Computed values

| crystal | symmetry | method | energy of mixing from In3GaP4 and Al3GaP4 in the Pm structure [meV/atom] |
|---|---|---|---|
| ordered Al₀.₅In₀.₂₅Ga₀.₂₅P | Pm | SCAN | 8.018 |